Relaxed structures from a DFT study of C on Cd's site in Mg3CdTe4 (P-43m)

They can include metastable forms and reference structures, such as a clean host or a free molecule. Learned potentials proposed many of the starting structures, and made any amorphous part.

A periodic cell (CCd11Mg36Te48, charge -1, atomic moments summing to 0.5 μB), relaxed in r2SCAN+rVV10:
96
Lattice="6.4584 12.9167 6.4584 6.4584 6.4584 -12.9167 -6.4584 12.9167 -6.4584" pbc="T T T"
Te 1.223 21.066 -17.996
Mg 2.976 19.321 -16.295
Te 4.691 20.943 -14.659
Te 1.568 17.703 -14.561
Cd 0.048 12.849 -12.889
Cd 6.453 13.037 -12.901
Mg 3.225 16.177 -12.927
Cd -0.032 19.392 -12.947
Mg 3.249 22.588 -12.918
Mg 3.377 9.7 -12.835
C 5.565 7.955 -12.147
Te 5.102 30.434 -11.494
Te 1.605 14.611 -11.284
Te -1.667 17.777 -11.295
Te 4.832 17.76 -11.283
Te 1.632 21 -11.29
Te 4.886 24.131 -11.269
Te 4.827 11.452 -11.23
Mg 4.202 6.986 -10.644
Mg -0.044 16.189 -9.685
Mg 6.475 16.18 -9.668
Mg 3.23 19.385 -9.674
Mg 0.02 22.618 -9.689
Mg 3.281 25.768 -9.668
Mg 6.431 28.931 -9.697
Mg 6.459 9.856 -9.637
Mg 3.175 13.01 -9.647
Mg 6.54 22.568 -9.642
Mg 9.789 19.28 -9.518
Te 4.858 8.137 -8.153
Te 1.604 11.308 -8.099
Te 8.152 11.349 -8.051
Te -1.675 14.556 -8.123
Te 4.831 14.597 -8.068
Te 1.629 17.75 -8.08
Te 4.864 20.973 -8.074
Te 1.662 24.158 -8.059
Te 8.193 24.168 -8.064
Te 8.135 17.673 -8.012
Te 4.834 27.384 -8.03
Mg -3.339 16.156 -6.575
Mg 3.204 9.67 -6.514
Cd -0.044 12.942 -6.462
Cd 6.449 12.949 -6.421
Mg 9.768 16.043 -6.384
Mg 3.241 16.18 -6.418
Cd -0.027 19.377 -6.438
Cd 6.508 19.351 -6.416
Mg 3.252 22.546 -6.419
Te 1.58 8.124 -4.864
Te -1.713 11.31 -4.861
Te 4.813 11.253 -4.85
Te -1.698 17.659 -4.874
Te 1.635 14.546 -4.829
Te 8.113 14.491 -4.765
Te 4.884 17.706 -4.777
Te 1.638 20.96 -4.78
Te 8.171 21.005 -4.845
Te 4.877 24.12 -4.796
Mg 3.239 6.56 -3.283
Mg -0.034 9.744 -3.263
Mg -3.181 19.377 -3.255
Mg 0.136 3.221 -3.194
Mg 3.262 12.925 -3.245
Mg -0.039 16.108 -3.238
Mg 3.256 19.319 -3.196
Mg 6.493 22.508 -3.196
Mg 3.217 25.7 -3.196
Mg 6.6 16.198 -3.126
Mg 0.141 22.662 -3.109
Te 8.313 17.875 -1.792
Te 1.628 4.966 -1.657
Te -1.654 8.135 -1.667
Te -1.578 20.967 -1.671
Te 4.826 8.136 -1.617
Te 1.634 11.313 -1.644
Te 4.877 14.539 -1.642
Te 1.64 17.645 -1.624
Te 4.848 20.933 -1.585
Te 1.551 24.366 -1.51
Mg 9.642 16.196 -0.079
Cd 6.577 19.211 -0.083
Mg 3.154 22.636 -0.121
Mg 3.26 9.765 0.025
Cd 6.504 12.93 0.025
Cd -0.021 12.96 -0.024
Mg 3.265 16.077 0.03
Cd 0.036 19.351 0.002
Te 8.174 14.539 1.642
Te 1.713 20.948 1.623
Te 1.675 8.149 1.652
Te 4.9 11.287 1.693
Te 1.721 14.458 1.718
Te 4.901 17.643 1.655
Mg 3.291 19.32 3.198
Te 5.121 14.491 5.089

A periodic cell (CCd11Mg36Te48, charge +1, atomic moments summing to 0.5 μB), relaxed in r2SCAN+rVV10:
96
Lattice="6.4584 12.9167 6.4584 6.4584 6.4584 -12.9167 -6.4584 12.9167 -6.4584" pbc="T T T"
C 0 19.374 -19.348
Te 1.362 20.734 -17.993
Mg 0.058 16.203 -16.201
Mg 3.17 19.318 -16.195
Mg 3.253 12.875 -16.107
Te 4.775 20.967 -14.586
Te 4.821 14.558 -14.539
Te 1.627 17.744 -14.524
Te 4.815 27.442 -14.529
Cd -0.011 12.919 -12.9
Cd 6.47 12.954 -12.9
Mg 3.238 16.147 -12.889
Mg -3.205 16.168 -12.939
Cd 0.004 19.383 -12.878
Cd 6.466 19.386 -12.895
Mg 3.224 22.581 -12.927
Cd 6.457 25.797 -12.902
Mg 3.286 9.628 -12.839
Te 4.831 11.305 -11.275
Te 1.625 14.558 -11.263
Te 8.107 14.569 -11.257
Te -1.635 17.739 -11.266
Te 4.822 17.76 -11.258
Te 1.64 21.015 -11.261
Te 4.829 24.159 -11.275
Te 8.1 27.428 -11.259
Te 8.149 20.98 -11.202
Mg 3.29 6.52 -9.741
Mg 6.41 9.624 -9.748
Mg 3.225 12.934 -9.661
Mg 9.672 12.891 -9.686
Mg 0.008 16.169 -9.659
Mg 6.459 16.159 -9.674
Mg 3.222 19.385 -9.651
Mg 0.009 22.614 -9.668
Mg 6.471 22.587 -9.655
Mg 3.255 25.839 -9.7
Mg -0.043 9.714 -9.645
Mg -3.303 12.972 -9.595
Mg 9.757 19.332 -9.592
Te 4.832 8.094 -8.072
Te 8.076 11.21 -8.145
Te 1.642 11.281 -8.079
Te -1.623 14.548 -8.063
Te 4.834 14.566 -8.077
Te 8.078 17.765 -8.052
Te 4.794 21.043 -8.054
Te 1.654 24.217 -8.09
Te 4.86 27.512 -8.145
Te 1.62 17.77 -8.037
Te 8.133 24.141 -8.034
Te 11.555 20.745 -7.788
Cd 6.503 12.923 -6.48
Mg -3.294 16.076 -6.478
Mg 9.757 16.218 -6.488
Cd 0.003 6.449 -6.443
Mg -3.293 9.741 -6.383
Mg 3.24 9.705 -6.43
Cd 0.036 12.923 -6.435
Mg 3.234 16.16 -6.435
Cd -0.031 19.39 -6.388
Cd 6.415 19.398 -6.432
Mg 3.193 22.622 -6.404
Te 11.557 18.015 -5.071
Te 1.642 8.088 -4.81
Te -1.615 11.283 -4.816
Te 4.862 11.308 -4.82
Te 1.649 14.559 -4.799
Te 8.165 14.6 -4.85
Te -1.694 17.672 -4.817
Te 4.809 17.761 -4.786
Te 8.059 21.028 -4.793
Te 4.754 24.246 -4.754
Te 1.588 21.068 -4.716
Mg 3.245 6.464 -3.211
Mg 0.019 9.685 -3.203
Mg 3.254 12.925 -3.215
Mg -0.016 16.123 -3.212
Mg 6.486 16.159 -3.242
Mg 3.202 19.383 -3.183
Mg 0.06 3.152 -3.136
Mg -0.059 22.68 -3.123
Te 8.144 17.78 -1.688
Te 1.635 4.834 -1.604
Te 4.828 8.105 -1.608
Te 1.647 11.299 -1.617
Te 4.843 14.581 -1.634
Te 1.634 17.701 -1.606
Te 4.763 21.049 -1.575
Te 1.366 24.47 -1.334
Mg 3.236 9.702 0.019
Cd 6.473 12.936 -0.016
Mg 3.247 16.128 0.044
Te 4.845 11.31 1.646
Te 8.111 14.566 1.628
Te 4.874 17.675 1.707

A periodic cell (CCd5Mg18Te24, charge -1, atomic moments summing to 0.5 μB), relaxed in r2SCAN+rVV10:
48
Lattice="6.4584 -6.4584 6.4584 6.4584 -6.4584 -6.4584 6.4584 12.9167 0" pbc="T T T"
Te 7.991 -4.933 -4.984
Te 11.397 4.926 -4.916
Te 11.285 -1.642 -4.836
Te 8.084 1.621 -4.848
Mg 9.602 -6.475 -3.31
Mg 6.451 -3.333 -3.305
Mg 12.84 3.28 -3.287
Mg 9.761 6.372 -3.284
Mg 12.921 -3.229 -3.225
Mg 9.677 -0.013 -3.242
Te 11.253 -4.857 -1.687
Te 8.072 -1.684 -1.687
Te 14.577 -1.656 -1.622
Te 4.828 1.627 -1.648
Te 11.277 1.612 -1.636
Te 8.089 4.815 -1.643
Te 14.576 4.767 -1.63
Te 11.25 8.09 -1.621
Cd 6.476 -6.472 -0.024
Cd 12.901 -6.476 -0.026
Mg 9.695 -3.238 -0.035
Cd 6.46 -0.037 -0.023
Cd 12.957 0.02 0.003
Mg 16.215 3.141 -0.022
Mg 3.204 3.182 0.022
Mg 9.69 3.225 -0.007
Cd 6.491 6.475 0.012
Mg 9.615 9.743 -0.028
Mg 16.224 -3.166 0.1
Te 11.276 -8.105 1.631
Te 8.115 -4.823 1.617
Te 4.834 -1.66 1.639
Te 11.285 -1.639 1.615
Te 8.092 1.619 1.626
Te 11.29 4.814 1.633
Te 14.566 1.643 1.681
Te 8.121 8.091 1.678
Mg 12.922 -3.24 3.219
Mg 9.713 0.01 3.236
Mg 9.657 -6.498 3.251
Mg 6.457 -3.271 3.25
Mg 12.953 3.288 3.292
Mg 9.764 6.474 3.292
Te 8.117 -1.64 4.812
Te 11.288 1.65 4.843
Te 7.979 -7.921 4.923
Te 5.009 -4.94 4.923
C 6.819 -6.095 6.087

A periodic cell (CCd5Mg18Te24, charge +2), relaxed in HSE06 with forces of up to 0.10 eV/Å left:
48
Lattice="6.4584 -6.4584 6.4584 6.4584 -6.4584 -6.4584 6.4584 12.9167 0" pbc="T T T"
C 12.914 6.459 -6.426
Te 7.758 -5.158 -5.125
Te 11.61 5.162 -5.126
Mg 9.656 -6.579 -3.281
Mg 6.343 -3.255 -3.288
Mg 9.688 0.001 -3.308
Mg 13.029 3.258 -3.29
Mg 9.716 6.582 -3.281
Te 8.093 -1.709 -1.762
Te 11.283 1.711 -1.762
Te 11.195 -4.842 -1.732
Te 8.177 4.841 -1.735
Te 4.769 -4.761 -1.59
Te 14.481 -1.606 -1.605
Te 4.89 1.606 -1.603
Te 14.602 4.764 -1.591
Te 1.304 -1.304 -1.263
Te 18.065 1.304 -1.259
Mg 16.171 -3.174 -0.094
Mg 3.198 3.172 -0.092
Cd 6.457 -6.458 -0.012
Cd 12.862 -6.359 -0.003
Mg 9.696 -3.207 -0.043
Cd 6.526 -0.107 -0.012
Cd 12.848 0.105 -0.011
Mg 9.675 3.207 -0.044
Cd 6.512 6.356 -0.005
Mg 9.732 -9.704 0.139
Mg 9.636 9.708 0.136
Te 8.091 -4.82 1.605
Te 14.588 -4.745 1.588
Te 11.267 -1.603 1.606
Te 8.104 1.604 1.605
Te 4.784 4.746 1.587
Te 11.278 4.823 1.604
Te 11.218 -7.995 1.702
Te 4.89 -1.731 1.705
Te 14.481 1.732 1.706
Te 8.152 7.997 1.699
Mg 12.916 -3.201 3.193
Mg 9.685 0.001 3.24
Mg 6.453 3.2 3.193
Mg 9.623 -6.334 3.318
Mg 6.571 -3.299 3.322
Mg 12.796 3.299 3.321
Mg 9.746 6.337 3.316
Te 8.059 -1.598 4.883
Te 11.313 1.597 4.884

A periodic cell (CCd5Mg18Te24, charge +1, net moment 1 μB), relaxed in HSE06:
48
Lattice="6.4584 -6.4584 6.4584 6.4584 -6.4584 -6.4584 6.4584 12.9167 0" pbc="T T T"
C 12.911 6.461 -6.435
Te 7.805 -5.112 -5.082
Te 11.562 5.116 -5.083
Mg 9.627 -6.537 -3.304
Mg 6.383 -3.286 -3.312
Mg 9.687 0.001 -3.291
Mg 12.989 3.289 -3.313
Mg 9.743 6.539 -3.303
Te 11.207 -4.844 -1.718
Te 8.084 -1.701 -1.742
Te 11.291 1.702 -1.741
Te 8.165 4.843 -1.719
Te 4.78 -4.774 -1.603
Te 14.509 -1.609 -1.61
Te 4.862 1.609 -1.608
Te 14.592 4.776 -1.604
Te 1.357 -1.356 -1.319
Te 18.012 1.358 -1.317
Cd 12.865 -6.39 -0.001
Mg 9.686 -3.219 -0.033
Mg 16.203 -3.146 -0.041
Cd 6.499 -0.093 -0.01
Cd 12.875 0.092 -0.01
Mg 3.167 3.147 -0.041
Mg 9.686 3.219 -0.033
Cd 6.508 6.387 -0.003
Cd 12.915 6.458 -0.01
Mg 9.749 -9.729 0.078
Mg 9.621 9.732 0.077
Te 8.089 -4.824 1.624
Te 14.581 -4.758 1.592
Te 11.27 -1.607 1.608
Te 8.101 1.608 1.608
Te 4.791 4.759 1.591
Te 11.281 4.825 1.624
Te 11.223 -8.023 1.689
Te 4.87 -1.719 1.694
Te 14.501 1.72 1.694
Te 8.148 8.024 1.687
Mg 12.913 -3.21 3.205
Mg 9.686 0.001 3.247
Mg 6.456 3.211 3.205
Mg 9.604 -6.397 3.329
Mg 6.515 -3.316 3.334
Mg 12.856 3.318 3.334
Mg 9.765 6.399 3.328
Te 8.064 -1.616 4.873
Te 11.308 1.616 4.874

A periodic cell (CCd5Mg18Te24), relaxed in HSE06:
48
Lattice="6.4584 -6.4584 6.4584 6.4584 -6.4584 -6.4584 6.4584 12.9167 0" pbc="T T T"
Te 7.856 -5.062 -5.042
Te 11.493 5.04 -5.033
Mg 9.597 -6.502 -3.327
Mg 6.415 -3.321 -3.332
Mg 9.676 -0.011 -3.264
Mg 12.929 3.293 -3.323
Mg 9.751 6.473 -3.316
Te 11.214 -4.855 -1.707
Te 8.07 -1.708 -1.721
Te 11.284 1.677 -1.711
Te 8.138 4.831 -1.696
Te 14.531 -1.63 -1.632
Te 4.828 1.61 -1.633
Te 14.568 4.782 -1.629
Te 11.242 8.113 -1.627
Te 17.953 1.41 -1.411
Te 7.863 11.497 -1.404
Mg 9.753 -9.754 -0.003
Cd 12.871 -6.43 -0.008
Mg 9.675 -3.241 -0.025
Mg 16.212 -3.148 0.002
Cd 6.462 -0.08 -0.024
C 19.359 -0.004 0.005
Cd 12.905 0.058 -0.014
Mg 3.14 3.129 -0.007
Mg 9.685 3.219 -0.017
Cd 6.48 6.412 -0.001
Cd 12.908 6.45 -0.014
Mg 9.602 9.737 0
Te 8.086 -4.835 1.636
Te 14.568 -4.788 1.598
Te 11.271 -1.626 1.607
Te 8.085 1.604 1.609
Te 4.783 4.766 1.598
Te 11.274 4.817 1.64
Te 11.229 -8.068 1.659
Te 4.834 -1.709 1.665
Te 14.528 1.693 1.67
Te 8.125 8.052 1.663
Mg 12.912 -3.23 3.215
Mg 9.683 -0.007 3.238
Mg 6.445 3.211 3.213
Mg 9.599 -6.472 3.311
Mg 6.453 -3.317 3.312
Mg 12.91 3.305 3.32
Mg 9.758 6.455 3.311
Te 8.07 -1.638 4.845
Te 11.289 1.624 4.849

A periodic cell (CCd5Mg18Te24, charge -1, net moment 1 μB), relaxed in HSE06 with forces of up to 0.18 eV/Å left:
48
Lattice="6.4584 -6.4584 6.4584 6.4584 -6.4584 -6.4584 6.4584 12.9167 0" pbc="T T T"
Te 7.662 -4.757 -5.096
Te 11.576 4.526 -5.034
Te 11.225 -1.672 -4.872
Mg 10.688 6.95 -4.237
Mg 9.403 -6.564 -3.405
Mg 9.672 0.005 -3.261
Mg 6.395 -3.089 -3.192
Mg 12.934 3.059 -3.233
Mg 6.531 3.261 -3.122
Te 11.069 -4.865 -1.815
Te 8.28 4.889 -1.778
Te 4.864 -4.859 -1.712
Te 14.554 -1.789 -1.597
Te 8.079 -1.581 -1.6
Te 11.282 1.534 -1.583
Te 4.77 1.643 -1.622
Te 14.539 4.727 -1.63
Te 8.005 11.355 -1.5
Te 11.569 -11.361 -1.364
Cd 12.788 -6.366 -0.086
Mg 3.117 3.28 -0.103
Mg 9.654 3.259 -0.061
Mg 9.599 9.614 -0.119
Mg 16.23 -3.367 0.04
Mg 9.643 -3.259 -0.012
Cd 12.963 -0.08 0.018
Cd 6.38 0.009 0.041
Cd 6.621 6.301 -0.048
Cd 12.892 6.404 -0.037
Mg 9.787 -9.708 0.052
C 12.055 -11.454 0.729
Te 11.236 -7.96 1.641
Te 14.471 -4.861 1.615
Te 8.038 -4.838 1.634
Te 4.731 -1.703 1.617
Te 11.298 -1.724 1.63
Te 8.084 1.632 1.62
Te 14.627 1.573 1.587
Te 11.364 4.718 1.662
Te 8.255 7.925 1.725
Mg 6.486 -3.182 3.242
Mg 9.766 0.025 3.164
Mg 6.396 3.194 3.19
Mg 9.563 -6.506 3.321
Mg 13.1 3.201 3.31
Mg 9.794 6.251 3.36
Te 8.054 -1.506 4.764
Te 11.391 1.534 4.814

A periodic cell (CCd5Mg18Te24, charge -2), relaxed in HSE06 with forces of up to 0.15 eV/Å left:
48
Lattice="6.4584 -6.4584 6.4584 6.4584 -6.4584 -6.4584 6.4584 12.9167 0" pbc="T T T"
Te 7.72 -4.884 -5.132
Te 11.67 4.392 -5.005
Te 11.243 -1.591 -4.841
Mg 10.831 6.855 -4.339
Mg 6.123 -3.195 -3.64
Mg 9.325 -6.595 -3.372
Mg 9.61 -0.01 -3.202
Mg 13.041 3.016 -3.14
Mg 6.479 3.275 -3.127
Te 11.023 -4.816 -1.851
Te 7.901 -1.688 -1.775
Te 8.266 4.854 -1.769
Te 11.34 8.009 -1.77
Te 14.576 -1.817 -1.599
Te 11.287 1.506 -1.558
Te 4.721 1.743 -1.545
Te 14.686 4.621 -1.505
Te 8.018 11.286 -1.518
Cd 12.796 -6.231 -0.125
Mg 9.525 -3.208 -0.081
Cd 12.955 6.378 -0.097
Mg 9.656 9.572 -0.142
Mg 16.281 -3.391 0.027
Cd 13.012 -0.077 0.035
Cd 6.365 -0.046 -0.049
Mg 9.663 3.245 -0.041
Mg 3.059 3.339 0.029
Cd 6.653 6.321 -0.045
Mg 10.196 -9.753 0.293
C 11.992 -11.138 0.876
Te 14.496 -4.811 1.63
Te 7.927 -4.742 1.637
Te 4.697 -1.67 1.606
Te 11.256 -1.731 1.581
Te 14.725 1.53 1.583
Te 8.052 1.592 1.589
Te 11.391 4.713 1.646
Te 11.157 -7.589 1.693
Te 8.314 7.889 1.735
Mg 9.722 -0.017 3.161
Mg 6.392 3.201 3.167
Mg 13.144 3.153 3.24
Mg 6.322 -3.181 3.325
Mg 9.428 -6.324 3.416
Mg 9.874 6.255 3.421
Te 7.993 -1.507 4.801
Te 11.401 1.502 4.762
Te 5.175 -5.042 5.126

A periodic cell (CCd5Mg18Te24, charge +2), relaxed in DD-RSH-CAM with forces of up to 0.15 eV/Å left:
48
Lattice="6.4584 -6.4584 6.4584 6.4584 -6.4584 -6.4584 6.4584 12.9167 0" pbc="T T T"
C 12.914 6.459 -6.425
Te 7.753 -5.162 -5.126
Te 11.614 5.167 -5.127
Mg 9.655 -6.579 -3.282
Mg 6.343 -3.256 -3.289
Mg 9.688 0.001 -3.309
Mg 13.029 3.259 -3.291
Mg 9.717 6.582 -3.282
Te 8.096 -1.713 -1.768
Te 11.279 1.715 -1.767
Te 11.19 -4.838 -1.738
Te 8.183 4.837 -1.74
Te 4.762 -4.754 -1.596
Te 14.487 -1.612 -1.609
Te 4.884 1.611 -1.607
Te 14.609 4.757 -1.597
Te 1.3 -1.299 -1.263
Te 18.069 1.299 -1.258
Mg 16.174 -3.172 -0.093
Mg 3.195 3.17 -0.091
Cd 6.457 -6.458 -0.015
Cd 12.861 -6.359 -0.002
Mg 9.694 -3.208 -0.043
Cd 6.525 -0.106 -0.012
Cd 12.849 0.105 -0.01
Mg 9.677 3.208 -0.044
Cd 6.513 6.356 -0.005
Mg 9.735 -9.707 0.139
Mg 9.634 9.711 0.136
Te 8.095 -4.817 1.611
Te 14.594 -4.739 1.591
Te 11.263 -1.608 1.61
Te 8.108 1.61 1.609
Te 4.778 4.74 1.589
Te 11.275 4.819 1.61
Te 11.212 -8 1.708
Te 4.884 -1.736 1.711
Te 14.487 1.738 1.712
Te 8.158 8.002 1.705
Mg 12.917 -3.201 3.193
Mg 9.685 0.001 3.24
Mg 6.452 3.2 3.193
Mg 9.622 -6.335 3.319
Mg 6.571 -3.3 3.323
Mg 12.796 3.3 3.322
Mg 9.747 6.337 3.318
Te 8.063 -1.603 4.879
Te 11.308 1.601 4.88

A periodic cell (CCd5Mg18Te24, charge +1, net moment 1 μB), relaxed in DD-RSH-CAM:
48
Lattice="6.4584 -6.4584 6.4584 6.4584 -6.4584 -6.4584 6.4584 12.9167 0" pbc="T T T"
C 12.912 6.461 -6.435
Te 7.802 -5.116 -5.083
Te 11.565 5.12 -5.083
Mg 9.626 -6.538 -3.305
Mg 6.382 -3.287 -3.313
Mg 9.687 0.001 -3.292
Mg 12.989 3.29 -3.315
Mg 9.744 6.54 -3.304
Te 11.202 -4.84 -1.723
Te 8.088 -1.705 -1.747
Te 11.287 1.706 -1.747
Te 8.17 4.839 -1.725
Te 4.773 -4.768 -1.609
Te 14.514 -1.614 -1.614
Te 4.858 1.614 -1.612
Te 14.598 4.769 -1.609
Te 1.356 -1.354 -1.318
Te 18.014 1.355 -1.317
Cd 12.865 -6.39 0
Mg 9.685 -3.22 -0.033
Mg 16.206 -3.144 -0.04
Cd 6.498 -0.093 -0.01
Cd 12.876 0.091 -0.009
Mg 3.164 3.145 -0.04
Mg 9.687 3.22 -0.033
Cd 6.509 6.387 -0.002
Cd 12.915 6.458 -0.013
Mg 9.751 -9.731 0.079
Mg 9.619 9.734 0.077
Te 8.092 -4.821 1.629
Te 14.587 -4.752 1.594
Te 11.265 -1.612 1.611
Te 8.105 1.613 1.612
Te 4.785 4.753 1.594
Te 11.278 4.822 1.629
Te 11.217 -8.028 1.695
Te 4.864 -1.724 1.7
Te 14.506 1.725 1.7
Te 8.153 8.03 1.693
Mg 12.914 -3.21 3.205
Mg 9.685 0.001 3.247
Mg 6.455 3.211 3.205
Mg 9.603 -6.398 3.331
Mg 6.514 -3.317 3.336
Mg 12.856 3.319 3.336
Mg 9.766 6.399 3.329
Te 8.069 -1.619 4.869
Te 11.303 1.62 4.87

A periodic cell (CCd5Mg18Te24), relaxed in DD-RSH-CAM with forces of up to 0.10 eV/Å left:
48
Lattice="6.4584 -6.4584 6.4584 6.4584 -6.4584 -6.4584 6.4584 12.9167 0" pbc="T T T"
Te 7.859 -5.058 -5.042
Te 11.49 5.037 -5.033
Te 11.237 -1.697 -4.855
Mg 9.596 -6.502 -3.327
Mg 6.415 -3.324 -3.333
Mg 9.676 -0.011 -3.263
Mg 12.929 3.295 -3.325
Mg 9.752 6.474 -3.317
Te 11.207 -4.852 -1.709
Te 8.071 -1.713 -1.726
Te 11.282 1.683 -1.716
Te 8.145 4.828 -1.698
Te 14.537 -1.633 -1.635
Te 4.821 1.614 -1.635
Te 14.573 4.776 -1.63
Te 11.237 8.119 -1.629
Te 17.948 1.416 -1.413
Te 7.868 11.491 -1.406
Mg 9.753 -9.755 0
Cd 12.872 -6.428 -0.009
Mg 9.675 -3.239 -0.025
Mg 16.212 -3.15 0.002
Cd 6.463 -0.078 -0.025
C 19.36 -0.005 0.003
Cd 12.904 0.056 -0.015
Mg 3.14 3.13 -0.007
Mg 9.685 3.218 -0.017
Cd 6.48 6.41 -0.001
Cd 12.908 6.449 -0.015
Mg 9.602 9.737 0.003
Te 8.089 -4.832 1.636
Te 14.572 -4.784 1.604
Te 11.267 -1.63 1.613
Te 8.089 1.608 1.615
Te 11.271 4.813 1.64
Te 11.228 -8.071 1.662
Te 4.832 -1.712 1.668
Te 14.529 1.696 1.674
Te 8.126 8.055 1.666
Mg 12.911 -3.23 3.217
Mg 9.683 -0.007 3.239
Mg 6.445 3.211 3.215
Mg 9.598 -6.472 3.31
Mg 6.453 -3.319 3.311
Mg 12.909 3.307 3.319
Mg 9.76 6.455 3.31
Te 8.071 -1.643 4.84
Te 11.288 1.63 4.845

A periodic cell (CCd5Mg18Te24, charge -1, net moment 1 μB), relaxed in DD-RSH-CAM with forces of up to 0.22 eV/Å left:
48
Lattice="6.4584 -6.4584 6.4584 6.4584 -6.4584 -6.4584 6.4584 12.9167 0" pbc="T T T"
Te 7.714 -4.748 -5.11
Te 11.535 4.5 -5.023
Te 11.219 -1.681 -4.86
Mg 10.723 6.957 -4.255
Mg 9.43 -6.548 -3.424
Mg 9.671 0.004 -3.255
Mg 12.916 3.034 -3.254
Mg 6.407 -3.096 -3.213
Mg 6.534 3.255 -3.124
Te 11.069 -4.862 -1.814
Te 8.276 4.875 -1.767
Te 4.845 -4.833 -1.725
Te 14.465 4.785 -1.687
Te 14.568 -1.786 -1.611
Te 8.079 -1.593 -1.61
Te 11.284 1.527 -1.579
Te 4.774 1.634 -1.637
Te 7.995 11.365 -1.495
Te 11.53 -11.268 -1.295
Cd 12.781 -6.379 -0.075
Mg 3.136 3.284 -0.127
Mg 9.658 3.251 -0.059
Mg 9.589 9.625 -0.112
Mg 9.643 -9.609 -0.013
Mg 16.217 -3.383 0.022
Mg 9.638 -3.26 -0.011
Cd 12.982 -0.086 0.026
Cd 6.379 -0.001 0.043
Cd 6.625 6.292 -0.023
Cd 12.848 6.44 -0.019
C 12.142 -11.532 0.746
Te 11.21 -7.997 1.625
Te 14.473 -4.868 1.619
Te 8.043 -4.838 1.646
Te 4.74 -1.724 1.63
Te 11.299 -1.734 1.629
Te 8.089 1.63 1.622
Te 14.649 1.582 1.591
Te 11.367 4.704 1.677
Te 8.281 7.92 1.746
Mg 9.777 0.024 3.16
Mg 6.402 3.192 3.192
Mg 9.568 -6.525 3.316
Mg 6.495 -3.194 3.264
Mg 13.111 3.189 3.319
Mg 9.844 6.264 3.387
Te 8.066 -1.498 4.757
Te 11.398 1.525 4.813

A periodic cell (CCd5Mg18Te24, charge -2), relaxed in DD-RSH-CAM with forces of up to 0.17 eV/Å left:
48
Lattice="6.4584 -6.4584 6.4584 6.4584 -6.4584 -6.4584 6.4584 12.9167 0" pbc="T T T"
Te 7.712 -4.883 -5.132
Te 11.668 4.392 -5.003
Te 11.237 -1.597 -4.841
Mg 10.831 6.852 -4.339
Mg 6.128 -3.193 -3.639
Mg 9.323 -6.59 -3.38
Mg 9.612 -0.01 -3.204
Mg 13.042 3.015 -3.142
Mg 6.478 3.273 -3.13
Te 11.019 -4.813 -1.855
Te 7.909 -1.686 -1.776
Te 8.263 4.843 -1.766
Te 11.338 8.016 -1.779
Te 14.582 -1.821 -1.605
Te 11.285 1.507 -1.561
Te 4.717 1.749 -1.55
Te 14.687 4.623 -1.516
Te 8.022 11.284 -1.524
Te 11.63 -11.495 -1.327
Cd 12.795 -6.234 -0.125
Mg 9.525 -3.21 -0.081
Cd 12.953 6.379 -0.097
Mg 9.657 9.573 -0.141
Mg 16.282 -3.391 0.027
Cd 13.016 -0.077 0.036
Cd 6.361 -0.045 -0.048
Mg 9.666 3.243 -0.04
Mg 3.054 3.334 0.03
Cd 6.651 6.324 -0.043
Mg 10.194 -9.749 0.289
C 11.985 -11.136 0.881
Te 14.501 -4.809 1.632
Te 7.932 -4.739 1.642
Te 4.694 -1.676 1.613
Te 11.251 -1.733 1.583
Te 14.734 1.538 1.586
Te 8.056 1.596 1.593
Te 11.155 -7.597 1.698
Te 11.387 4.709 1.652
Te 8.323 7.892 1.741
Mg 9.721 -0.017 3.162
Mg 6.392 3.2 3.167
Mg 13.145 3.152 3.24
Mg 6.322 -3.186 3.328
Mg 9.43 -6.325 3.415
Mg 9.881 6.258 3.426
Te 7.997 -1.512 4.798
Te 11.396 1.505 4.757

A periodic cell (CCd5Mg18Te24, charge -1, net moment 1 μB), relaxed in HSE06 with forces of up to 0.14 eV/Å left:
48
Lattice="6.4584 -6.4584 6.4584 6.4584 -6.4584 -6.4584 6.4584 12.9167 0" pbc="T T T"
Te 7.721 -4.75 -5.106
Te 11.534 4.499 -5.03
Te 11.231 -1.672 -4.863
Mg 10.72 6.958 -4.257
Mg 9.428 -6.545 -3.426
Mg 9.671 0.002 -3.254
Mg 12.913 3.034 -3.254
Mg 6.395 -3.101 -3.214
Mg 6.539 3.256 -3.12
Te 11.076 -4.868 -1.81
Te 8.286 4.891 -1.775
Te 4.84 -4.841 -1.716
Te 14.461 4.789 -1.684
Te 14.566 -1.78 -1.604
Te 8.072 -1.596 -1.608
Te 11.286 1.526 -1.573
Te 4.781 1.629 -1.63
Te 7.989 11.371 -1.487
Te 11.534 -11.284 -1.3
Cd 12.779 -6.382 -0.076
Mg 3.145 3.291 -0.126
Mg 9.657 3.259 -0.059
Mg 9.584 9.627 -0.112
Mg 9.643 -9.613 -0.01
Mg 16.213 -3.39 0.021
Mg 9.64 -3.263 -0.012
Cd 12.977 -0.085 0.026
Cd 6.383 -0.003 0.045
Cd 6.633 6.29 -0.029
Cd 12.849 6.442 -0.018
C 12.141 -11.534 0.749
Te 11.209 -7.989 1.62
Te 14.466 -4.875 1.616
Te 8.039 -4.841 1.642
Te 4.743 -1.719 1.624
Te 11.304 -1.733 1.627
Te 8.088 1.628 1.618
Te 14.639 1.578 1.586
Te 11.37 4.712 1.673
Te 8.274 7.917 1.74
Mg 9.778 0.022 3.158
Mg 6.406 3.193 3.194
Mg 9.567 -6.523 3.319
Mg 6.491 -3.194 3.263
Mg 13.111 3.192 3.32
Mg 9.843 6.269 3.39
Te 8.06 -1.497 4.761
Te 11.405 1.521 4.816
